Calculated properties

Compound  System  Theory  DOS near E_F (about ±0.2 eV) [states/eV per atom]  Mean carrier speed at the Fermi energy [10⁵ m/s]
L10 titanium monoaluminide  uniaxial strain ∥ [001]: +1%, transverse dimensions constant  TPSS  0.893  3.732